First-principles data

Task: estimate the r2SCAN+rVV10//rev-vdW-DF2 result for CH3CH2I* → CH3CHI* + H* on EtCp-precovered Ir(111) (1.9 EtCp/nm²) (lateral cell area: 1.61 nm²) (remark: the same calculation in rev-vdW-DF2 missed its lab check on clean surfaces' barriers; any barrier to entering the layer is left out; a reactant or product has no intact minimum).
Answer: energy of the transition state relative to the gas-phase reactant -0.15 eV

Task: estimate the PBEsol ΔSCF on HSE06 geometries result for an O atom (bonded to 1 Ga at 1.84 Å, 1 Zn at 2.16 Å and 2 In at 2.22 to 2.44 Å; 2.8 Å from the defect's centre; 3.8 Å into the amorphous InGaZnO4 from the interface) at interstitial O (charge -2; 3.6 Å into the amorphous InGaZnO4 from the interface) in a stack of a-SiO2/a-InGaZnO4 stack (remark: atoms' shifts narrowly missed their lab check; one small model of the interface; includes a wider rearrangement of the stack).
Answer: core-level O 1s binding-energy shift (relative to the same atom without the defect) -0.37 eV, initial-state part of the O 1s shift (relative to the same atom without the defect) -0.30 eV and final-state (screening) part of the O 1s shift (relative to the same atom without the defect) -0.07 eV

Q: What does r2SCAN+rVV10 give for the reaction Si-C + H2S → Si-SH + H-C of one molecule with one Si-C bond in hydrogenated amorphous silicon carbide (a-SiC:H, 42 at.% H, Si40C44H60 cell) (a single bond of length 1.9 Å selected for low TS energy, target Si bound to 4 C, departing C bound to 4 Si at 86°, 121° and 122° from the bond) (remark: the glass is a bond-switching model)?
A: The zero-point correction to the energy of the molecule beside the bond before it reacts (relative to the free gas and the empty glass) is 0.08 eV and the zero-point correction to the reaction energy (from the free gas and the empty glass) is 0.15 eV.

Q: What does PBEsol on HSE06 geometries give for vanadium (V, which isn't a vacancy) on Si's site in 3C-SiC (F-43m) (3C polytype, charge 0, spin 1/2, about D2d symmetry, nucleus: Si with 4 C at 1.88 to 1.89 Å, 3.09 Å from the atom with the most spin, mean of 4 alike) (remark: not a gapped ground state in this method)?
A: The net spin on the atom (in its Voronoi cell) is 0.002 electrons.

Task: estimate the HSE06 on r2SCAN geometries result for a Ga atom (bonded to 5 O at 1.88 to 2.16 Å) in amorphous indium gallium oxide with an atomic In:Ga ratio of 1:2 (non-defective cell, melt-quench realization 5) (remark: such values missed their lab check; a learned potential made the glass).
Answer: quadrupole coupling C_Q of ⁷¹Ga 22.8 MHz

Task: estimate the ωB97X-D3(BJ) result for the insertion SiCl(CH3)3(g) + SiHCl(g) → CH3SiHClSiCl(CH3)CH3(g).
Answer: Hirshfeld charge on the less positive Si at the reaction site in the product 0.25 e and Hirshfeld charge on the more positive Si at the reaction site in the product 0.28 e

Q: What does DFT (r2SCAN) give for vacancy-mediated vanadium diffusion in WSi2 (I4/mmm) (replacing tungsten, with a tungsten-site vacancy as its partner) (remark: not checked against measurements; may not be converged with the cell's size)?
A: The solute-vacancy binding energy (positive if they attract) is -0.02 eV.

Q: What does r2SCAN+rVV10 give for vacancy-compensated Si-doped Zn0.67Mg0.33O in the layered hexagonal phase, kept flat, with 2.08% Si and 2.08% vacancies per cation site (no applied stress, one SQS realization with cell contents Zn30Mg16SiO48) (remark: not checked against measurements)?
A: The energy relative to the wurtzite phase is 32.3 meV per formula unit.

Task: estimate the rev-vdW-DF2 with HSE06 band edges result for Au on Mo's site in 3R-MoS2 (R3m) (with the pure elements as reservoirs) (remark: not checked against measurements).
Answer: formation energy with Fermi level in mid gap 6.85 eV and most stable charge with Fermi level in mid gap -1 e

Task: estimate the PBEsol on HSE06 geometries result for Ge on Zr's site next to Sc on Zr's site in monoclinic ZrO2 (P21/c) (charge 0, spin 1/2, about C1 symmetry, nucleus: O with 1 Ge at 1.86 Å and 1 Zr at 2.17 Å, with the most spin) (remark: a lower, rearranged state exists).
Answer: isotropic ¹⁷O hyperfine coupling a -33.8 MHz, axial ¹⁷O hyperfine coupling b (A∥ = a + 2b) -75.9 MHz, quadrupole coupling eQVzz/h of ¹⁷O 8.17 MHz and net spin on the atom (in its Voronoi cell) 0.495 electrons

Task: estimate the rev-vdW-DF2 result for solid Cr(hmds)2(tmeda) (C2/c phase, molecular solid, 4 formula units in each primitive cell).
Answer: density 1.154 g/cm³ and lattice constant along the unique axis 8.570 Å

Task: estimate the DFT (r2SCAN) result for Hf on the Ge site neighboring F on the O site (HfGe–FO) in alpha-quartz GeO2 (charge +1, atom: Hf with 5 O at 1.89 to 2.43 Å, part of the defect).
Answer: Bader charge of Hf (ground state) 2.60 e